Relaxed structures from a DFT study of a neutral Bi atom on Si's site in clean Si(001)-2×1, strained by +3.0% in its plane

They can include metastable forms and reference structures, such as a clean host or a free molecule. Learned potentials proposed many of the starting structures, and made any amorphous part.

A slab (BiH32Si223, net moment 1 μB), relaxed in r2SCAN+rVV10 with the first 64 atoms held:
256
Lattice="15.836 0 0 0 15.836 0 0 0 30" pbc="T T F"
H 1.154 1.98 6
H 2.805 1.98 6
H 5.113 1.98 6
H 6.764 1.98 6
H 9.072 1.98 6
H 10.723 1.98 6
H 13.031 1.98 6
H 14.682 1.98 6
H 1.154 5.939 6
H 2.805 5.939 6
H 5.113 5.939 6
H 6.764 5.939 6
H 9.072 5.939 6
H 10.723 5.939 6
H 13.031 5.939 6
H 14.682 5.939 6
H 1.154 9.898 6
H 2.805 9.898 6
H 5.113 9.898 6
H 6.764 9.898 6
H 9.072 9.898 6
H 10.723 9.898 6
H 13.031 9.898 6
H 14.682 9.898 6
H 1.154 13.857 6
H 2.805 13.857 6
H 5.113 13.857 6
H 6.764 13.857 6
H 9.072 13.857 6
H 10.723 13.857 6
H 13.031 13.857 6
H 14.682 13.857 6
Si 0 1.98 6.942
Si 3.959 1.98 6.942
Si 7.918 1.98 6.942
Si 11.877 1.98 6.942
Si 0 5.939 6.942
Si 3.959 5.939 6.942
Si 7.918 5.939 6.942
Si 11.877 5.939 6.942
Si 0 9.898 6.942
Si 3.959 9.898 6.942
Si 7.918 9.898 6.942
Si 11.877 9.898 6.942
Si 0 13.857 6.942
Si 3.959 13.857 6.942
Si 7.918 13.857 6.942
Si 11.877 13.857 6.942
Si 0 0 8.273
Si 3.959 0 8.273
Si 7.918 0 8.273
Si 11.877 0 8.273
Si 0 3.959 8.273
Si 3.959 3.959 8.273
Si 7.918 3.959 8.273
Si 11.877 3.959 8.273
Si 0 7.918 8.273
Si 3.959 7.918 8.273
Si 7.918 7.918 8.273
Si 11.877 7.918 8.273
Si 0 11.877 8.273
Si 3.959 11.877 8.273
Si 7.918 11.877 8.273
Si 11.877 11.877 8.273
Si 5.939 -0.001 9.605
Si 9.897 -0.001 9.598
Si 1.979 3.958 9.597
Si 5.938 3.957 9.605
Si 9.898 3.958 9.598
Si 13.857 3.958 9.605
Si 1.979 7.919 9.597
Si 5.938 7.919 9.605
Si 9.897 7.919 9.598
Si 13.857 7.919 9.605
Si 1.978 11.881 9.595
Si 5.939 11.879 9.606
Si 9.897 11.879 9.598
Si 13.858 11.881 9.602
Si 1.978 15.832 9.595
Si 13.858 15.832 9.602
Si 1.973 1.974 10.916
Si 5.937 1.978 10.937
Si 9.899 1.978 10.924
Si 13.863 1.974 10.93
Si 1.976 5.938 10.921
Si 5.936 5.938 10.935
Si 9.9 5.938 10.922
Si 13.86 5.938 10.935
Si 1.973 9.903 10.916
Si 5.937 9.899 10.937
Si 9.898 9.899 10.924
Si 13.863 9.903 10.93
Si 1.979 13.857 10.925
Si 5.938 13.857 10.94
Si 9.898 13.857 10.927
Si 13.858 13.857 10.939
Si 3.941 1.965 12.247
Si 11.878 1.966 12.248
Si 3.941 9.912 12.246
Si 11.878 9.911 12.247
Si 0.009 1.975 12.26
Si 7.926 1.975 12.262
Si 0.009 5.938 12.262
Si 3.947 5.939 12.255
Si 7.926 5.938 12.254
Si 11.873 5.938 12.256
Si 0.009 9.902 12.259
Si 7.926 9.901 12.261
Si 0.009 13.856 12.262
Si 3.95 13.857 12.262
Si 7.926 13.857 12.263
Si 11.87 13.858 12.261
Si 7.932 -0.001 13.596
Si 3.922 3.943 13.566
Si 11.886 3.944 13.567
Si 0.009 3.955 13.589
Si 7.927 3.962 13.585
Si 0.014 7.921 13.587
Si 3.927 7.934 13.566
Si 7.931 7.914 13.583
Si 11.891 7.933 13.567
Si 0.009 11.879 13.593
Si 3.942 11.88 13.591
Si 7.926 11.878 13.596
Si 11.867 11.88 13.592
Si 0.015 15.834 13.592
Si 3.948 15.834 13.594
Si 11.873 15.834 13.594
Si 5.911 3.921 14.858
Si 9.918 3.922 14.913
Si 1.972 3.954 14.95
Si 13.858 3.953 14.898
Si 1.977 7.923 14.948
Si 13.866 7.923 14.895
Si 5.918 7.955 14.858
Si 9.923 7.953 14.91
Si 1.976 11.88 14.95
Si 5.932 11.881 14.896
Si 9.897 11.881 14.947
Si 13.855 11.881 14.898
Si 5.941 15.833 14.898
Si 9.904 15.832 14.948
Si 13.865 15.833 14.899
Si 1.981 15.834 14.951
Si 5.724 5.938 16.074
Si 5.928 1.972 16.226
Si 13.862 1.975 16.219
Si 10.104 5.939 16.154
Si 13.882 5.939 16.209
Si 5.926 9.906 16.224
Si 13.858 9.901 16.214
Si 5.938 13.856 16.224
Si 13.86 13.857 16.222
Si 1.977 1.976 16.293
Si 9.909 1.97 16.299
Si 1.952 5.939 16.287
Si 1.975 9.901 16.291
Si 9.908 9.905 16.295
Si 1.98 13.857 16.296
Si 9.901 13.857 16.297
Si 7.879 1.918 17.581
Si 3.992 1.97 17.593
Si 11.926 1.97 17.59
Si 15.798 1.978 17.592
Si 3.938 5.938 17.605
Bi 7.872 5.938 17.609
Si 11.978 5.942 17.604
Si 15.794 5.938 17.592
Si 3.989 9.907 17.591
Si 11.924 9.902 17.585
Si 15.794 9.902 17.584
Si 7.878 9.962 17.577
Si 3.998 13.857 17.59
Si 7.879 13.856 17.588
Si 11.921 13.856 17.589
Si 15.799 13.856 17.591
Si 15.772 -0.001 18.922
Si 4.025 3.946 18.924
Si 11.95 3.949 18.915
Si 15.802 3.958 18.921
Si 3.988 7.932 18.923
Si 11.913 7.932 18.922
Si 15.757 7.924 18.912
Si 4.028 11.883 18.925
Si 7.889 11.905 18.934
Si 11.945 11.877 18.916
Si 15.801 11.875 18.921
Si 3.994 15.831 18.926
Si 7.85 15.807 18.934
Si 11.909 15.831 18.924
Si 7.897 3.735 19.087
Si 7.857 8.145 19.082
Si 2 3.963 20.143
Si 1.944 7.924 20.124
Si 2.001 11.869 20.137
Si 9.929 11.881 20.141
Si 1.961 15.833 20.14
Si 9.878 15.828 20.145
Si 9.965 3.93 20.194
Si 9.912 7.943 20.193
Si 5.927 3.934 20.419
Si 13.878 3.966 20.365
Si 5.878 7.949 20.419
Si 13.833 7.923 20.371
Si 5.959 11.879 20.373
Si 13.875 11.867 20.359
Si 5.912 15.829 20.38
Si 13.836 15.834 20.363
Si 1.998 1.973 21.432
Si 1.972 5.949 21.415
Si 9.891 5.936 21.44
Si 1.974 9.894 21.426
Si 1.996 13.855 21.428
Si 9.9 13.853 21.429
Si 9.914 1.946 21.466
Si 9.917 9.928 21.463
Si 13.829 1.982 21.732
Si 13.847 5.945 21.746
Si 13.823 13.848 21.726
Si 5.94 1.959 21.783
Si 5.954 5.943 21.761
Si 5.933 9.924 21.785
Si 13.848 9.899 21.754
Si 5.951 13.848 21.756
Si 0.1 1.966 22.9
Si 3.83 5.872 22.926
Si 11.746 5.854 22.944
Si 0.12 6.059 22.937
Si 0.12 9.781 22.945
Si 3.84 13.757 22.937
Si 11.74 13.762 22.947
Si 0.095 13.863 22.894
Si 8.057 13.947 22.947
Si 8.053 1.88 22.963
Si 3.835 2.062 22.953
Si 11.758 2.064 22.977
Si 8.054 6.028 22.957
Si 8.052 9.816 22.96
Si 3.822 9.993 22.957
Si 11.759 10.004 22.973
Si 1.017 4.007 23.625
Si 8.921 3.953 23.634
Si 2.931 7.928 23.642
Si 10.877 7.928 23.627
Si 1.02 11.832 23.633
Si 8.928 11.883 23.644
Si 10.878 15.832 23.64
Si 3.131 15.826 23.787
Si 0.843 15.829 23.953
Si 3.235 3.978 24.25
Si 11.151 3.968 24.305
Si 0.706 7.918 24.328
Si 8.652 7.922 24.306
Si 3.233 11.877 24.289
Si 11.158 11.89 24.33
Si 8.648 15.826 24.322

A slab (BiH32Si223, net moment 1 μB), relaxed in r2SCAN+rVV10 with the first 64 atoms held:
256
Lattice="15.836 0 0 0 15.836 0 0 0 30" pbc="T T F"
H 1.154 1.98 6
H 2.805 1.98 6
H 5.113 1.98 6
H 6.764 1.98 6
H 9.072 1.98 6
H 10.723 1.98 6
H 13.031 1.98 6
H 14.682 1.98 6
H 1.154 5.939 6
H 2.805 5.939 6
H 5.113 5.939 6
H 6.764 5.939 6
H 9.072 5.939 6
H 10.723 5.939 6
H 13.031 5.939 6
H 14.682 5.939 6
H 1.154 9.898 6
H 2.805 9.898 6
H 5.113 9.898 6
H 6.764 9.898 6
H 9.072 9.898 6
H 10.723 9.898 6
H 13.031 9.898 6
H 14.682 9.898 6
H 1.154 13.857 6
H 2.805 13.857 6
H 5.113 13.857 6
H 6.764 13.857 6
H 9.072 13.857 6
H 10.723 13.857 6
H 13.031 13.857 6
H 14.682 13.857 6
Si 0 1.98 6.942
Si 3.959 1.98 6.942
Si 7.918 1.98 6.942
Si 11.877 1.98 6.942
Si 0 5.939 6.942
Si 3.959 5.939 6.942
Si 7.918 5.939 6.942
Si 11.877 5.939 6.942
Si 0 9.898 6.942
Si 3.959 9.898 6.942
Si 7.918 9.898 6.942
Si 11.877 9.898 6.942
Si 0 13.857 6.942
Si 3.959 13.857 6.942
Si 7.918 13.857 6.942
Si 11.877 13.857 6.942
Si 0 0 8.273
Si 3.959 0 8.273
Si 7.918 0 8.273
Si 11.877 0 8.273
Si 0 3.959 8.273
Si 3.959 3.959 8.273
Si 7.918 3.959 8.273
Si 11.877 3.959 8.273
Si 0 7.918 8.273
Si 3.959 7.918 8.273
Si 7.918 7.918 8.273
Si 11.877 7.918 8.273
Si 0 11.877 8.273
Si 3.959 11.877 8.273
Si 7.918 11.877 8.273
Si 11.877 11.877 8.273
Si 1.98 0 9.6
Si 5.937 0 9.606
Si 9.899 0 9.599
Si 13.857 0 9.608
Si 5.93 3.938 9.595
Si 9.905 3.938 9.587
Si 1.979 3.957 9.601
Si 13.856 3.957 9.61
Si 1.98 7.918 9.603
Si 5.942 7.918 9.605
Si 9.895 7.918 9.597
Si 13.856 7.918 9.611
Si 1.979 11.88 9.601
Si 5.93 11.898 9.594
Si 9.905 11.898 9.587
Si 13.856 11.879 9.61
Si 1.977 1.978 10.929
Si 5.935 1.972 10.948
Si 9.901 1.972 10.934
Si 13.859 1.978 10.943
Si 1.975 5.937 10.928
Si 5.903 5.917 10.912
Si 9.933 5.918 10.898
Si 13.861 5.937 10.942
Si 1.975 9.899 10.928
Si 5.903 9.919 10.912
Si 9.933 9.918 10.898
Si 13.861 9.899 10.942
Si 1.977 13.858 10.929
Si 5.934 13.864 10.948
Si 9.901 13.864 10.934
Si 13.859 13.858 10.944
Si 7.926 5.731 12.134
Si 7.925 10.105 12.134
Si 7.926 1.95 12.267
Si 0.009 1.977 12.27
Si 3.946 1.975 12.269
Si 11.873 1.975 12.269
Si 0.009 5.936 12.273
Si 3.94 5.927 12.276
Si 11.878 5.927 12.277
Si 0.008 9.899 12.273
Si 3.94 9.91 12.276
Si 11.878 9.91 12.277
Si 0.009 13.858 12.27
Si 3.946 13.861 12.269
Si 7.926 13.886 12.267
Si 11.873 13.861 12.269
Si 0.009 0 13.604
Si 3.941 0 13.605
Si 7.926 0 13.616
Si 11.866 0 13.605
Si 3.941 3.95 13.606
Si 7.933 3.897 13.621
Si 11.879 3.95 13.606
Si 0.015 3.955 13.602
Si 0.009 7.918 13.601
Si 3.878 7.918 13.592
Bi 7.928 7.918 13.627
Si 11.925 7.918 13.595
Si 0.015 11.88 13.602
Si 3.941 11.887 13.606
Si 7.933 11.938 13.621
Si 11.879 11.887 13.606
Si 5.928 0 14.912
Si 13.854 0 14.91
Si 5.931 3.951 14.91
Si 13.868 3.955 14.913
Si 13.882 7.918 14.923
Si 5.931 11.885 14.91
Si 13.868 11.881 14.913
Si 1.974 0 14.964
Si 9.9 0 14.965
Si 1.977 3.955 14.967
Si 9.915 3.95 14.965
Si 1.945 7.918 14.977
Si 1.977 11.881 14.967
Si 9.915 11.886 14.965
Si 5.709 7.918 15.069
Si 10.119 7.918 15.125
Si 5.935 1.976 16.237
Si 13.86 1.977 16.232
Si 13.864 5.932 16.234
Si 13.864 9.904 16.235
Si 5.935 13.86 16.237
Si 13.859 13.859 16.232
Si 1.977 1.976 16.31
Si 9.902 1.975 16.315
Si 1.974 5.932 16.313
Si 5.913 5.898 16.278
Si 1.973 9.904 16.313
Si 5.913 9.938 16.278
Si 1.977 13.859 16.31
Si 9.902 13.861 16.315
Si 9.926 5.898 16.358
Si 9.925 9.938 16.358
Si 3.995 1.979 17.604
Si 7.877 1.978 17.599
Si 11.925 1.978 17.604
Si 15.795 1.977 17.603
Si 3.975 5.92 17.634
Si 7.878 5.943 17.613
Si 11.947 5.919 17.633
Si 15.795 5.936 17.609
Si 3.975 9.916 17.634
Si 7.878 9.893 17.614
Si 11.947 9.916 17.633
Si 15.795 9.901 17.609
Si 3.995 13.857 17.604
Si 7.877 13.859 17.599
Si 11.925 13.857 17.604
Si 15.795 13.86 17.603
Si 4.034 0 18.931
Si 7.888 0 18.933
Si 11.957 0 18.932
Si 15.805 0 18.936
Si 7.843 3.954 18.931
Si 15.759 3.954 18.934
Si 4.031 7.918 18.938
Si 7.888 7.918 18.945
Si 11.961 7.918 18.939
Si 15.805 7.918 18.936
Si 7.842 11.882 18.932
Si 15.759 11.883 18.934
Si 3.978 3.943 18.955
Si 11.921 3.943 18.955
Si 3.978 11.892 18.955
Si 11.921 11.893 18.955
Si 2.01 -0.001 20.141
Si 9.93 0 20.137
Si 9.869 3.958 20.141
Si 2.006 7.918 20.146
Si 9.934 7.918 20.143
Si 9.868 11.879 20.141
Si 1.939 3.951 20.154
Si 1.939 11.885 20.154
Si 5.965 0 20.38
Si 13.886 0 20.386
Si 5.912 3.957 20.385
Si 13.839 3.951 20.397
Si 5.962 7.918 20.386
Si 13.889 7.918 20.39
Si 5.912 11.88 20.385
Si 13.839 11.885 20.397
Si 1.977 1.972 21.438
Si 9.898 1.977 21.427
Si 1.978 5.937 21.432
Si 9.899 5.937 21.428
Si 1.978 9.899 21.432
Si 9.899 9.9 21.428
Si 1.976 13.863 21.438
Si 9.897 13.859 21.428
Si 5.94 1.977 21.761
Si 13.862 1.974 21.772
Si 5.939 5.937 21.761
Si 13.86 5.937 21.766
Si 5.939 9.899 21.761
Si 13.86 9.899 21.766
Si 5.94 13.859 21.761
Si 13.861 13.862 21.772
Si 3.83 1.883 22.949
Si 11.745 1.885 22.947
Si 8.05 2.071 22.946
Si 8.05 5.846 22.944
Si 3.829 6.031 22.947
Si 11.747 6.031 22.947
Si 3.828 9.806 22.947
Si 11.747 9.806 22.947
Si 8.05 9.99 22.945
Si 8.049 13.764 22.946
Si 3.83 13.953 22.949
Si 11.746 13.951 22.947
Si 0.133 2.066 22.961
Si 0.133 5.845 22.954
Si 0.133 9.99 22.954
Si 0.132 13.769 22.961
Si 2.959 3.958 23.65
Si 10.873 3.959 23.647
Si 8.922 7.918 23.646
Si 2.959 11.88 23.649
Si 10.872 11.878 23.649
Si 1.013 -0.001 23.666
Si 8.922 -0.001 23.65
Si 1.008 7.918 23.653
Si 3.244 0.001 24.31
Si 11.148 0 24.299
Si 0.734 3.958 24.301
Si 8.646 3.958 24.293
Si 3.235 7.919 24.298
Si 11.149 7.918 24.295
Si 0.733 11.877 24.302
Si 8.646 11.877 24.296

A slab (BiH32Si223, net moment 1 μB), relaxed in r2SCAN+rVV10 with the first 64 atoms held:
256
Lattice="15.836 0 0 0 15.836 0 0 0 30" pbc="T T F"
H 1.154 1.98 6
H 2.805 1.98 6
H 5.113 1.98 6
H 6.764 1.98 6
H 9.072 1.98 6
H 10.723 1.98 6
H 13.031 1.98 6
H 14.682 1.98 6
H 1.154 5.939 6
H 2.805 5.939 6
H 5.113 5.939 6
H 6.764 5.939 6
H 9.072 5.939 6
H 10.723 5.939 6
H 13.031 5.939 6
H 14.682 5.939 6
H 1.154 9.898 6
H 2.805 9.898 6
H 5.113 9.898 6
H 6.764 9.898 6
H 9.072 9.898 6
H 10.723 9.898 6
H 13.031 9.898 6
H 14.682 9.898 6
H 1.154 13.857 6
H 2.805 13.857 6
H 5.113 13.857 6
H 6.764 13.857 6
H 9.072 13.857 6
H 10.723 13.857 6
H 13.031 13.857 6
H 14.682 13.857 6
Si 0 1.98 6.942
Si 3.959 1.98 6.942
Si 7.918 1.98 6.942
Si 11.877 1.98 6.942
Si 0 5.939 6.942
Si 3.959 5.939 6.942
Si 7.918 5.939 6.942
Si 11.877 5.939 6.942
Si 0 9.898 6.942
Si 3.959 9.898 6.942
Si 7.918 9.898 6.942
Si 11.877 9.898 6.942
Si 0 13.857 6.942
Si 3.959 13.857 6.942
Si 7.918 13.857 6.942
Si 11.877 13.857 6.942
Si 0 0 8.273
Si 3.959 0 8.273
Si 7.918 0 8.273
Si 11.877 0 8.273
Si 0 3.959 8.273
Si 3.959 3.959 8.273
Si 7.918 3.959 8.273
Si 11.877 3.959 8.273
Si 0 7.918 8.273
Si 3.959 7.918 8.273
Si 7.918 7.918 8.273
Si 11.877 7.918 8.273
Si 0 11.877 8.273
Si 3.959 11.877 8.273
Si 7.918 11.877 8.273
Si 11.877 11.877 8.273
Si 1.979 0 9.6
Si 5.937 0 9.606
Si 9.898 0 9.599
Si 13.857 0 9.608
Si 5.93 3.938 9.595
Si 9.906 3.938 9.587
Si 1.98 3.957 9.601
Si 13.857 3.957 9.61
Si 1.979 7.918 9.603
Si 5.942 7.918 9.605
Si 9.894 7.918 9.597
Si 13.856 7.918 9.611
Si 1.98 11.88 9.601
Si 5.93 11.898 9.595
Si 9.906 11.898 9.587
Si 13.857 11.879 9.61
Si 1.977 1.978 10.929
Si 5.935 1.972 10.948
Si 9.901 1.972 10.934
Si 13.859 1.978 10.944
Si 1.975 5.937 10.928
Si 5.903 5.918 10.912
Si 9.933 5.917 10.898
Si 13.86 5.937 10.942
Si 1.975 9.899 10.928
Si 5.903 9.919 10.912
Si 9.932 9.919 10.898
Si 13.86 9.899 10.943
Si 1.977 13.858 10.929
Si 5.934 13.864 10.948
Si 9.901 13.863 10.934
Si 13.859 13.858 10.943
Si 7.925 5.73 12.134
Si 7.925 10.105 12.134
Si 0.009 1.978 12.27
Si 3.946 1.975 12.269
Si 7.926 1.95 12.267
Si 11.873 1.974 12.269
Si 0.008 5.935 12.273
Si 3.94 5.927 12.276
Si 11.878 5.928 12.277
Si 0.008 9.9 12.273
Si 3.94 9.909 12.276
Si 11.878 9.909 12.277
Si 0.009 13.858 12.27
Si 3.946 13.862 12.269
Si 7.926 13.885 12.267
Si 11.873 13.862 12.269
Si 0.015 0 13.602
Si 3.947 0 13.607
Si 7.933 0 13.614
Si 11.872 0 13.607
Si 3.934 3.95 13.605
Si 7.927 3.897 13.623
Si 11.872 3.95 13.605
Si 0.009 3.955 13.603
Si 0.016 7.918 13.6
Si 3.885 7.918 13.594
Bi 7.938 7.918 13.626
Si 11.932 7.918 13.597
Si 0.009 11.88 13.603
Si 3.934 11.887 13.604
Si 7.927 11.938 13.623
Si 11.872 11.887 13.605
Si 5.939 0 14.911
Si 13.865 0 14.91
Si 5.92 3.95 14.91
Si 13.858 3.955 14.913
Si 13.893 7.918 14.923
Si 5.92 11.886 14.91
Si 13.857 11.881 14.913
Si 1.98 0 14.964
Si 9.906 0 14.965
Si 1.971 3.955 14.967
Si 9.908 3.951 14.965
Si 1.952 7.918 14.976
Si 1.971 11.881 14.967
Si 9.908 11.886 14.965
Si 5.721 7.918 15.068
Si 10.128 7.918 15.128
Si 5.935 1.975 16.237
Si 13.859 1.977 16.232
Si 13.863 5.932 16.235
Si 13.863 9.904 16.234
Si 5.935 13.861 16.237
Si 13.859 13.859 16.232
Si 1.977 1.977 16.31
Si 9.902 1.975 16.315
Si 1.973 5.932 16.313
Si 5.914 5.899 16.278
Si 1.973 9.904 16.312
Si 5.914 9.938 16.277
Si 1.977 13.859 16.309
Si 9.902 13.861 16.315
Si 9.926 5.898 16.359
Si 9.925 9.938 16.359
Si 3.995 1.976 17.604
Si 7.877 1.98 17.6
Si 11.925 1.975 17.605
Si 15.795 1.979 17.603
Si 3.975 5.923 17.633
Si 7.877 5.94 17.614
Si 11.947 5.922 17.634
Si 15.795 5.933 17.609
Si 3.975 9.913 17.633
Si 7.877 9.896 17.614
Si 11.947 9.913 17.634
Si 15.794 9.903 17.609
Si 3.995 13.86 17.604
Si 7.877 13.856 17.6
Si 11.925 13.86 17.605
Si 15.794 13.857 17.603
Si 3.988 0 18.937
Si 7.842 0 18.928
Si 11.911 0 18.937
Si 15.759 0 18.93
Si 4.025 3.943 18.949
Si 11.967 3.943 18.95
Si 7.888 3.954 18.937
Si 15.804 3.954 18.94
Si 3.986 7.918 18.944
Si 7.843 7.918 18.939
Si 11.915 7.918 18.944
Si 15.759 7.918 18.93
Si 4.025 11.892 18.949
Si 7.888 11.882 18.937
Si 11.966 11.893 18.95
Si 15.804 11.882 18.939
Si 1.946 0 20.141
Si 9.867 0 20.137
Si 9.932 3.957 20.142
Si 1.943 7.918 20.145
Si 9.87 7.918 20.143
Si 9.932 11.879 20.142
Si 2.002 3.951 20.153
Si 2.002 11.884 20.153
Si 5.912 0 20.38
Si 13.833 0 20.386
Si 5.965 3.957 20.385
Si 13.892 3.951 20.398
Si 5.91 7.918 20.387
Si 13.836 7.918 20.39
Si 5.965 11.879 20.385
Si 13.892 11.885 20.398
Si 1.974 1.973 21.438
Si 9.897 1.977 21.428
Si 1.977 5.937 21.431
Si 9.899 5.937 21.428
Si 1.977 9.899 21.432
Si 9.899 9.899 21.428
Si 1.974 13.863 21.437
Si 9.897 13.859 21.428
Si 5.942 1.977 21.762
Si 13.86 1.973 21.772
Si 5.941 5.937 21.762
Si 13.858 5.937 21.766
Si 5.941 9.899 21.762
Si 13.859 9.899 21.767
Si 5.942 13.859 21.761
Si 13.86 13.863 21.772
Si 8.051 1.884 22.948
Si 3.831 2.072 22.947
Si 11.745 2.071 22.948
Si 3.829 5.846 22.946
Si 11.746 5.846 22.948
Si 8.051 6.031 22.946
Si 8.051 9.804 22.946
Si 3.829 9.99 22.946
Si 11.746 9.991 22.948
Si 3.83 13.765 22.946
Si 11.745 13.766 22.948
Si 8.051 13.951 22.948
Si 0.132 1.88 22.961
Si 0.132 6.032 22.953
Si 0.132 9.804 22.953
Si 0.133 13.956 22.96
Si 8.923 3.958 23.647
Si 2.956 7.919 23.65
Si 10.871 7.919 23.648
Si 8.922 11.877 23.647
Si 2.959 0.001 23.657
Si 10.869 0.001 23.651
Si 1.005 3.957 23.653
Si 1.006 11.878 23.652
Si 0.736 0 24.314
Si 8.643 -0.001 24.304
Si 3.233 3.959 24.294
Si 11.148 3.959 24.297
Si 0.731 7.918 24.302
Si 8.644 7.918 24.299
Si 3.233 11.878 24.293
Si 11.148 11.878 24.297
